According to DFT-r2SCAN, Ca2AgAu3Ge2S4Se4 (P2) (remark: doubtful: the cell and its end members may not have kept one structure) has an E_mix (ref. CaAu2GeS2Se2 and CaAg2GeS2Se2, both C2) of 5.638 meV per atom.